| compound | space group | case | method | remark | result |
|---|---|---|---|---|---|
| rhombohedral Sr6BiFe(BO3)6 (31-42) surface | R-3 | outermost layer 2 O, subsurface O, from the bulk band edges | r²SCAN+U | - | ionization potential 5.5 eV |
| α-beryllium oxide | - | vacant O site paired with Li at the Be position | r²SCAN | Li_Be–v_O(-3) is lower with its parts further apart; some electrons of Li_Be–v_O(-4) may be the host's own; Li_Be–v_O(-4) has rearranged away from the named sites; Li_Be–v_O(-4) may not be converged | transition level above valence band (-3/-4) 8.41 eV |
| zircon-type hafnium silicate | - | interstitial Ag diffusion, charge state 0, unpaired electrons: 1 | RPA+ on HSE06's orbitals | The program warned of lost_moment; this method missed its lab check | migration barrier (along [0 0 1]) 0.07 eV |
| monoclinic K4B10O15(OH)4 | C2/c | O self-interstitial | r²SCAN with HSE06 band edges | - | emission width at 300 K (electron capture at charge -1) 0.91 eV |
| Te2SO7 | Pmn21 | - | r²SCAN+rVV10 with HSE06 band edges | - | p type limit above valence band 0.98 eV |
| K2NiF4-type barium orthostannate | - | vacant O site, 4e site (0, 0, 0.16) | r²SCAN with HSE06 band edges | further charges may be stable | transition level above valence band (+2/+1) 2.57 eV; transition level below conduction band (+2/+1) 1.80 eV; transition level above valence band (+1/0) 2.79 eV; transition level below conduction band (+1/0) 1.58 eV |
| rhombohedral Zn5Se4S (11-20) surface | R3m | outermost layer Zn5Se4S, subsurface Zn5Se4S | r²SCAN | - | outer atoms move out from slab middle (Se) 0.22 Å; outer atoms move out from slab middle (S) -0.13 Å |
| Cu2O3 | Fdd2 | F on O's site, site 8a at 0 0 0.08 | HSE06 | further charges may be stable | transition level above valence band (+1/0) 0.67 eV; transition level below conduction band (+1/0) 0.88 eV |